Calculated properties

GaN [P6₃mc, #186], wurtzite phase, under uniaxial tensile stress in the [101̄0] direction | r²SCAN | length of the most stretched Ga–N bond at 12.5% tensile strain 2.088 angstrom | length of the most stretched Ga–N bond at 15% tensile strain 2.137 angstrom | length of the most stretched Ga–N bond at 17.5% tensile strain 2.203 angstrom | length of the most stretched Ga–N bond at 20% tensile strain 2.299 angstrom | length of the most stretched Ga–N bond at 22.5% tensile strain 2.578 angstrom